Within r²SCAN shifted to the HSE06 gap, Ba₃PoO₆ (P2₁/c) is found to have a n(589 nm, E ⊥ ab) of 2.00, an index of refraction for b-polarized light (589 nm) of 2.02 and a n (E ∥ a, λ = 589 nm) of 2.03. Within DFT-r2SCAN, CaPd₉In₂ (P4/mmm) is found to have a volume of 16.4 Å3/atom. Ti₂TaSi₂ (P4/mbm) was studied in DFT-r2SCAN, where its density of states at the Fermi level equals 0.41 per eV per atom. Zr₆N (P3̄1m) was studied in DFT-r2SCAN, where its Im ε_inter at ħω = 3 eV equals 13 and its Im ε_inter at ħω = 5 eV equals 8.3. Within DFT-r2SCAN, Sc₆IrAl₅ (Cmmm) is found to have a free-carrier plasma energy without interband screening of 2.01 eV, a lowest bare plasma energy over all polarisations of 1.89 eV, a lowest-energy plasmon of 14.69 eV, a plasmonic FOM (−Re ε/Im ε) at 633 nm of 0.04, a solar absorptance of an opaque sample of 43 % and a visible light transmittance of a 10 nm film of 20 %. PdGaCrO₆ (P4₂nm) was studied in DFT-r2SCAN, where its magnetic moment per atom equals 0.00 μB/atom. CeBiNSe₂ (P4/nmm) was studied in r²SCAN+rVV10, where its conduction-band effective mass parallel to the ab plane equals 0.16 m_e and its electron effective mass me* along the c direction equals 1.8 m_e. MgIn₂Te₄ (P4̄2m) was studied in r²SCAN+rVV10, where its m* of holes parallel to the (001) plane equals 0.74 m_e and its c-axis hole mass mh,c equals 0.85 m_e. Within DFT-r2SCAN, NbCr₂ (P6₃/mmc) is found to have an average volume of niobium atoms by Bader partitioning of 14.9 Å^3 and an average volume of chromium atoms by Bader partitioning of 13.3 Å^3. Within r²SCAN+rVV10, In₂PaBr₆ (P2₁/c) is found to have an on-site magnetic moment m_Pa of 0.96 Bohr magnetons. Within DFT-r2SCAN, NaAc(CO₃)₂ (Pmc2₁) is found to have a single-crystal elastic constant C44 of 32.2 GPa, a single-crystal elastic constant C55 of 31.2 GPa and a single-crystal elastic constant C66 of 20.6 GPa. Within DFT-r2SCAN, Ca₃Ni₃In (Cmcm) is found to have a Ca 3d projected DOS at the Fermi level (states/eV per Ca atom) of 0.27, a Ni 3d projected DOS at the Fermi level (states/eV per Ni atom) of 0.47, an In 5s projected DOS at the Fermi level (states/eV per In atom) of 0.054 and an In 5p projected DOS at the Fermi level (states/eV per In atom) of 0.58. Within DFT-r2SCAN, SmMgPd (P6̄2m) is found to have an E_form of -0.68 eV/atom. Heusler Co₂ZnGe was studied in DFT-r2SCAN, where its plasma energy equals 4.64 eV, its vF,rms equals 5.28 ×10⁵ m/s and its product of resistivity and mean free path equals 12.8 ×10⁻¹⁶ Ω m². C12H8CuN8NiO4 (C2/c) was studied in r²SCAN+rVV10, where its E_above_hull equals 295 meV atom⁻¹, its atomization energy per atom equals 5.13 eV/atom and its ρ_calc equals 1.79 g/cm3. Ti₂NiIr₉ (P4/mmm) was studied in DFT-r2SCAN, where its E_form equals -0.49 eV/atom. GaGeF5 (Immm) was studied in DFT-r2SCAN, where its E(VB) − E(VB−1) equals 2.29 eV. Sc₃Ag₂Sn (Cmmm) was studied in DFT-r2SCAN, where its Sc 3d projected DOS at the Fermi level (states/eV per Sc atom) equals 1.21, its Ag 4d projected DOS at the Fermi level (states/eV per Ag atom) equals 0.085, its Sn 5s projected DOS at the Fermi level (states/eV per Sn atom) equals 0.015 and its Sn 5p projected DOS at the Fermi level (states/eV per Sn atom) equals 0.23. La₇Rh₃ (P6₃mc) was studied in DFT-r2SCAN, where its volume-normalized absorption cross section of a small nanosphere in water (400–700 nm) equals 18 μm²/μm³ and its volume-normalized absorption cross section of a small nanosphere in water (700–1350 nm) equals 4.7 μm²/μm³. Within DFT-r2SCAN, Sr₃Pd₇Ag₂ (R3̄m) is found to have a Sr 4d projected DOS at the Fermi level (states/eV per Sr atom) of 0.17, a Pd 4d projected DOS at the Fermi level (states/eV per Pd atom) of 0.33 and an Ag 4d projected DOS at the Fermi level (states/eV per Ag atom) of 0.028. Cu6Au2Ga (C2/m) was studied in DFT-r2SCAN, where its E_form equals 0.00 eV/atom. Within r²SCAN+rVV10, Y6AlTe3Se2 (C2/m) is found to have an occupation n_4d per Y atom of 2.1, a centre of gravity of the occupied Y 4d states with respect to the Fermi energy of -3.07 eV, an occupation n_3p per Al atom of 2.5, a centre of gravity of the occupied Al 3p states with respect to the Fermi energy of -1.27 eV, an occupation n_5s per Te atom of 1.6 and a centre of gravity of the occupied Te 5s states with respect to the Fermi energy of -12.59 eV. Within r²SCAN+rVV10, K₃Ge₂I₇ (I4/mmm) is found to have a normalized first moment of the occupied I 5p projected density of states about the VBM of -2.41 eV. AgAlSnSe4 (I-4) was studied in GW (G0W0@r²SCAN), where its calculated band gap Eg equals 2.34 eV. As measured, AgAlSnSe4 (tetragonal) has a band gap of 1.85 eV. Within DFT-r2SCAN, Ba3In2TeO9 (P-3m1) is found to have a bulk modulus K of 133 GPa. Hf₄MoC₃N₂ (R3̄m) was studied in DFT-r2SCAN, where its free-carrier plasma energy without interband screening equals 3.92 eV, its lowest bare plasma energy over all polarisations equals 1.90 eV, its lowest-energy plasmon equals 22.87 eV, its plasmonic FOM (−Re ε/Im ε) at 633 nm equals 0.68, its solar absorptance of an opaque sample equals 43 % and its visible light transmittance of a 10 nm film equals 49 %. Ni₂Pd (Fd3̄m) was studied in DFT-HSE06, where its calculated band gap Eg equals 0.00 eV. Y₆Sb₃AsS₂ (C2/m) was studied in r²SCAN+rVV10 (remark: metallic, and in good metals electrons carry most of the heat), where its Pugh's ratio B/G equals 1.56, its longitudinal sound velocity vL equals 5.06 km/s, its shear-wave speed cs equals 2.97 km/s, its Debye velocity equals 3.30 km/s, its Debye characteristic temperature equals 332 K and its minimum lattice thermal conductivity equals 0.70 W m-1 K-1. MgZn₄Ga₂ (P1̄) was studied in DFT-r2SCAN, where its Im ε_inter at ħω = 3 eV equals 15 and its Im ε_inter at ħω = 5 eV equals 2.2. Tl₂InSe₃ (C2/c) was studied in r²SCAN+rVV10, where its mean imaginary part of the interband dielectric function from 800 to 2500 nm equals 7.4. Within DFT-r2SCAN, La2NpTaN6 (P21/c) is found to have an average volume of lanthanum atoms by Bader partitioning of 18.4 Å^3, an average volume of neptunium atoms by Bader partitioning of 13.5 Å^3, an average volume of tantalum atoms by Bader partitioning of 9.8 Å^3 and an average volume of nitrogen atoms by Bader partitioning of 13.1 Å^3. Within DFT-r2SCAN, Zr₆NbRh₅ (Immm) is found to have a bulk resistivity times mean free path along the axis where the product is largest of 17.9 ×10⁻¹⁶ Ω m².